First-principles data

Formula  System  Theory  Remark  Bond dissociation energy (BDE) at 0 K [eV]
gas-phase dissociation Mg(NMe2) → Mg + NMe2  -  B2GP-PLYP-D3(BJ)//ωB97X-D3(BJ)  not checked against measurements  1.31
gas-phase dissociation SiCl2(NCMe) → SiCl(NCMe) + Cl  NCMe: acetonitrile  B2GP-PLYP-D3(BJ)//ωB97X-D3(BJ)  not checked against measurements  4.11
the gas-phase dissociation CF2=CH → CF2C + H  parent molecule: 2,2-difluorovinyl radical  CCSD(T)//ωB97X-D3(BJ)  not checked against measurements  4.29
gas-phase dissociation WO2Me → WO2 + CH3  -  CCSD(T)//ωB97X-D3(BJ)  not checked against measurements; some of this molecule's thresholds have a large triples correction  3.27